Formula	Space group	System	Theory	Remark	Result
amorphous indium gallium oxide with an atomic In:Ga ratio of 1:2	-	O atom (of a hydroxyl; neighbours Ga at 1.85 Å (which has 4 O), In at 2.35 Å (6 O), In at 2.49 Å (6 O); H at 1.013 Å; 1.01 Å from the defect) at interstitial H (charge +1; as a hydroxyl; nearest metals Ga at 2.4 Å, In at 2.8 Å, Ga at 2.8 Å, In at 3.0 Å and Ga at 3.1 Å), 1 eV broadening, energy scale calibrated to ZnO's measured peak	LAK with a full core hole on r²SCAN geometries	such values missed their lab check; a learned potential made the glass	O K-edge absorption onset at a cross section of 0.25 Mb 533.41 eV; E_centroid (O K-edge XAS, 528–548 eV) 539.53 eV; O K-edge XANES peak energy (peak 1 of 5) 535.6 eV; absorption peak position E_peak at the O K edge (peak 2 of 5) 538.0 eV; oxygen K-edge NEXAFS peak position (3rd peak out of 5) 540.0 eV; O K-edge XANES peak energy (peak 4 of 5) 542.9 eV
HfO2	Pca21	La on Hf's site next to Ta on Hf's site, charge -1, spin 1/2, about C1 symmetry, nucleus: Ta with 7 O at 1.94 to 2.26 Å, part of the defect and with the most spin	PBEsol on HSE06 geometries	the electron may be partly the host's own	net spin within the atom's Voronoi cell 0.559 electrons
aluminum (110) (clean starting surface, added chlorine coverage 4.4 nm⁻²)	-	recoil ejection of Al from the surface, kick along the outward normal to the Al atom, which has 7 Al-Al and 2 Al-Cl bonds to the surface and lies 2.12 Å below the highest atom, 0.90 nm² cell at 0 K	r²SCAN molecular dynamics	this method missed its lab check on differences between elements' cohesive energies; it probably has to squeeze past another atom; from the kinematics of one elastic head-on hit from behind, so not a sputtering threshold	lowest helium-ion bombardment energy capable of producing the threshold recoil 22.0 eV; lowest neon-ion bombardment energy capable of producing the threshold recoil 10.1 eV; lowest argon-ion bombardment energy capable of producing the threshold recoil 10.3 eV; lowest krypton-ion bombardment energy capable of producing the threshold recoil 13.4 eV; lowest xenon-ion bombardment energy capable of producing the threshold recoil 17.5 eV; threshold electron energy for knock-on ejection 110 keV
bulk crystalline LaCl3	P63/m	etch reaction LaCl3(s) + 3 H(Me2amd)(g) → La(Me2amd)3(g) + 3 HCl(g) (Me2amd = N,N'-dimethylacetamidinate)	RPBE//r²SCAN+rVV10	only r2SCAN+rVV10 has a lab check's verdict	overall reaction energy, normalised to the number of atoms removed 3.52 eV
RuO2/o-Hf0.5Zr0.5O2/RuO2 stack in short circuit ((001)-oriented Pca2_1 film, O-terminated (100) electrodes)	-	8 cation planes thick, ordered alloy, rutile RuO2 strained to fit the film, abrupt single-domain model, polarization counted from cubic fluorite, with 1/2 O added for each outermost cation at its top interface	LDA on r²SCAN+rVV10 geometries	not checked against measurements	energy difference between polarization states (up minus down) -0.73 J/m^2
amorphous In-Ga oxide (In:Ga = 2:1)	-	O atom (bonded to 4 In; 2.90 Å from the defect) at interstitial H (charge +1; as a hydroxyl; nearest metals In at 2.5 Å, In at 2.7 Å, In at 2.7 Å, In at 2.8 Å and In at 2.9 Å)	LAK on r²SCAN geometries	such values missed their lab check; a learned potential made the glass	¹⁷O quadrupolar coupling constant C_Q 1.71 MHz
AlSb (F-43m) with Cd on 1.56% of the Al sites (2.7×10²⁰ cm⁻³)	-	periodic array of neutral dopants, at the undoped r2SCAN+rVV10 lattice	r2SCAN	not checked against measurements	average linear lattice strain if the cell were allowed to relax 0.069 %; doping-induced linear strain coefficient β (ε = βN) 2.56 Å3; theoretical bandgap shift caused solely by the dopants' lattice strain 0.003 eV
gas-phase ion-pair formation e⁻ + MgCp(CF3) → Mg(CF3)⁺ + Cp⁻ + e⁻	-	-	PBE0-D3(BJ)//ωB97X-D3(BJ)	not checked against measurements	thermochemical threshold at 0 K 9.33 eV
amorphous multicomponent oxide with In, Ga and Zn cations in a mole ratio of 1:3:2	-	O atom (bonded to 2 Ga and 2 Zn; 2.26 Å from the defect) at an O vacancy holding two H (charge 0; as two H on metals; the missing O was bonded to 2 Ga and 2 Zn; nearest metals Zn at 1.9 Å, Ga at 2.0 Å, Ga at 2.1 Å, Zn at 2.4 Å and Zn at 3.4 Å)	r2SCAN	such values missed their lab check; a learned potential made the glass	¹⁷O quadrupolar coupling constant C_Q 3.58 MHz; asymmetry η_Q of the quadrupole coupling tensor 0.81
AlCl2I adsorbate on NiAl(100), Al-terminated	-	-	rev-vdW-DF2	some starts fell apart, so it may be short-lived	minimum Al-Al bond length between adsorbate and surface 2.53 Å; minimum adsorbate–surface Cl–Al distance 2.35 Å; minimum adsorbate–surface I–Al distance 2.73 Å; d_max(Al-Cl) within the adsorbate 2.37 Å; Al-I bond length of the adsorbed species 2.77 Å
AlN (wurtzite, overall cation-site occupancy: Mg 12.5%, Hf 12.5%, dopants in full columns along c)	-	stress-free, Al36Mg6Hf6N48 cell, uniform polarization reversal through the layered hexagonal structure	r²SCAN+rVV10	-	mean anion displacement relative to the cations 1.083 Å; mean effective charge of an anion over its switching displacement -2.96 e
hexagonal lanthanum oxide	-	pair made of Y incorporated on the La sublattice and Hf incorporated on the La sublattice (Y_La–Hf_La), in its lowest form at each charge	HSE06	not checked against measurements	transition level ε(−1/0) measured from the VBM 4.89 eV; linear pressure coefficient of ε(0/-1) − E_VBM 24 meV/GPa; pressure coefficient of E_C − ε(0/-1) -18 meV/GPa
aluminum nitride	-	pair made of Mg incorporated on the Al sublattice and Be incorporated on the Al sublattice (Mg_Al–Be_Al), charge 0, spin 1, about C1 symmetry, nucleus: Al with 4 N at 1.87 to 1.90 Å, 1.89 Å from the atom with the most spin	PBEsol on HSE06 geometries	-	e²qQ/h of ²⁷Al 4.87 MHz; net spin within the atom's Voronoi cell 0.001 electrons
H loss from Si3H8* to give SiH3SiHSiH3* and H* on the Si-terminated (110) facet of Mo3Si already carrying 14.8 F adatoms per nm²	-	1.35 nm² cell	rev-vdW-DF2	this method missed its lab check on clean surfaces' barriers; the surface itself rearranges; counts from the reactant's rearranged layer; may include a further rebuilding of the surface; it binds differently on the clean surface	difference in gas-referenced transition-state energy between the covered and clean surfaces (covered − clean) 2.38 eV
amorphous multicomponent oxide with In, Ga and Zn cations in a mole ratio of 3:2:1	-	O atom (bonded to 1 In, 1 Ga and 1 Zn; to 2 In, 1 Ga and 1 Zn without the defect; 2.47 Å from the defect) at interstitial H (charge -1; as a hydroxyl; nearest metals Ga at 2.5 Å, Ga at 2.6 Å, Ga at 2.6 Å, In at 2.8 Å and In at 2.8 Å)	LAK on r²SCAN geometries	such values missed their lab check; a learned potential made the glass; it may ionize in a larger cell; metals trap two of the electrons, and in HSE06 such forms are almost never as stable as charge +1; includes a lasting rearrangement of the glass	¹⁷O quadrupolar coupling constant C_Q 3.48 MHz
reaction AlH(CH3)2* → Al(CH3)2* + H* on Al-terminated γ-TiAl(110) precovered with 7.3 Br per nm²	-	1.37 nm² cell	harmonic transition-state theory on optB88-vdW//rev-vdW-DF2	the same calculation in rev-vdW-DF2 missed its lab check on clean surfaces' barriers; the surface itself rearranges; the layer has a lower arrangement that the search missed; the barrier may be too high, as the path starts above the reactants' lowest state; the saddle has no imaginary mode on a rigid slab; may include a further rebuilding of the surface	log10(k_1/s⁻¹), forward step, T = 200 °C 0.5; log10(k_1/s⁻¹), forward step, T = 300 °C 2.6; log10(k_1/s⁻¹), forward step, T = 400 °C 4.0
Si–N bond rupture upon HF attack on the silicon nitride model compound SiF3-NHSi(NH2)3 in aqueous media	-	3 further explicit waters, etchant at 1 mol/L, associative path	ωB97M-V/C-PCM//B3LYP-D4	this method missed its lab check	complexation free energy at 25 °C (reactant complex minus separated reactants) 9.5 kJ/mol; Gibbs free energy of the first transition state (Si-F bond formation) relative to the separated reactants at 25 °C 20.3 kJ/mol; G_rel of the 1st intermediate (adduct, T = 25 °C, referenced to separated reactants) -42.0 kJ/mol; Gibbs free energy of TS2 (Si–O bond formation) relative to the separated reactants at 25 °C -15.2 kJ/mol; ΔG(separated reactants → adduct Int2) at 25 °C -22.7 kJ/mol; ΔG‡ of TS3 (step with 2 H transfers) with respect to the separated reactants at 25 °C 3.6 kJ/mol
a free-standing (001) film of 8 cation layers cut from tetragonal (P42/nmc) Hf0.5Zr0.5O2	-	indexed on a 3.6 × 3.6 × 5.2 Å cell, Hf and Zr in alternate planes, with 2 H2O taken up on each face per 26 Å² cell	r²SCAN+rVV10	not checked against measurements; it may have no barrier to the lower form; sensitive to the arrangement of H; only metastable	average bond length of 2-fold coordinated O at the surface with the lower vacuum level 2.02 Å; mean Bader partial charge of O with cation coordination number 2 at the lower-vacuum-level termination -1.27 e; average bond length of 4-fold coordinated O at the surface with the lower vacuum level 2.22 Å; mean Bader partial charge of O with cation coordination number 4 at the lower-vacuum-level termination -1.33 e; average bond length of 2-fold cation-coordinated OH at the termination with the lower vacuum level 2.25 Å; mean net charge per OH from Bader analysis (bound to 2 cations, lower-vacuum-level face) -0.70 e
aqueous cleavage of the Sc-O bond of Sc(OH)2(H2O)-OSi(OH)3 (a cluster model of a silicate of Sc) by water	-	3 further explicit waters, in pure water, hydrolysis	ωB97M-V/SMD//B3LYP-D4	this method missed its lab check; the change with temperature is unreliable; the metal has fewer neighbors than in many solids, so may react far more easily than its film; the metal may hold too few waters; ωB97M-V's barriers on metals are below measured ones; forms with a further bridge, which can be much lower, were left out	effective activation Gibbs energy at 80 °C (maximum rise above the lowest preceding minimum, reactants included) 57.3 kJ/mol; log10 of the pseudo-first-order Eyring rate constant per bond in s⁻¹ at 80 °C in pure water 4.4; effective activation Gibbs energy at 160 °C (maximum rise above the lowest preceding minimum, reactants included) 60.7 kJ/mol; log10 of the pseudo-first-order Eyring rate constant per bond in s⁻¹ at 160 °C in pure water 5.6
orthorhombic Pca2_1 HfO2:La (6.25% of cation sites) with compensating vacancies on 1.56% and additional uncompensated vacancies on 3.12% of the O sites	-	stress-free, one quasi-random Hf30La2O61 cell, uniform polarization reversal with the polar and spacer layers swapping roles	r2SCAN	not checked against measurements; an electronic state is unsure	total energy change on polarization reversal with the dopant configuration frozen 29.0 meV per formula unit
α-alumina	-	Rh incorporated on the Al sublattice (Rh_Al), charge -3, spin 1/2, about C1 symmetry	PBEsol on HSE06 geometries	this charge is never the stable one	combined contribution of all aluminum atoms to the net spin magnetisation 0.01 electrons; combined contribution of all oxygen atoms to the net spin magnetisation 0.21 electrons; combined contribution of all rhodium atoms to the net spin magnetisation 0.78 electrons
porous low-k organosilicate glass (SiCOH) with two methyl groups per three Si atoms (simulated as Si27C18O45H54)	-	reaction Si-O + CH3OH → Si-OCH3 + H-O of one molecule with one Si-O bond, at one 1.63 Å bond picked for a low product, with the attacked Si bonded to 3 O and 1 C, and the leaving O to 2 Si at an angle of 138° to the bond, in the product	r²SCAN+rVV10	the glass is a bond-switching model	Bader charge on the attacked Si atom 3.14 e; Bader effective charge of the departing O atom -1.48 e; Bader charge of the oxygen from the molecule -1.39 e; Bader charge of the transferred hydrogen 0.66 e
interstitial Zn atom in the vicinity of the a-Al2O3/a-InGaZn4O7 interface	-	5.5 Å into the amorphous Al2O3 from interface 1, bonded to 4 O at charge +2	HISS	one site in one model; shallow levels aren't counted; includes a wider rearrangement of the stack; the defect moves or rebonds away from this site	charge state stable throughout the band gap of amorphous InGaZn4O7 2 e
gaseous NbCl4(NHtBu)	-	name: (tert-butylamido)tetrachloroniobium	ωB97X-D3(BJ)	-	shortest central atom–ligand distance d(Nb–Cl) 2.293 Å; center-to-ligand d_max(Nb–Cl) 2.335 Å; R_Nb–N 1.883 Å; min ∠Cl-Nb-Cl 87 °; θ_max(Cl–Nb–Cl) 168 °; minimum Cl-Nb-N angle 96 °